DFT results

| compound | space group | system | theory | cleavage energy [meV/Å^2] | azimuthally averaged tensile surface stress [N/m] |
|---|---|---|---|---|---|
| tetradymite (Bi2Te2S) | R-3m | (0001) surface, ending in Te over Bi | r2SCAN+rVV10 | 18.5 | 0.1 |
| CdI2-type HfS2(0001) surface | - | S termination above Hf | r2SCAN+rVV10 | 19.2 | -0.1 |
| In3Se4(0001) surface | R-3m | Se termination above In | r2SCAN+rVV10 | 17.6 | 0.2 |
| tetradymite-type Bi2Te2Se(0001) surface | R-3m | Te termination above Bi | r2SCAN+rVV10 | 18.7 | 0.1 |
| claudetite II (As2O3) | - | (001) surface plane, AsO termination above AsO and O | r2SCAN+rVV10 | 19.6 | -0.1 |
| SnSbSe3 | P21/m | (001) surface, ending in 2 Se over Sb | r2SCAN+rVV10 | 21.3 | 0.1 |